montroydite (mercuric oxide) in No. 62 was studied in QSGW, where its least direct gap by QSGW equals 3.55 eV.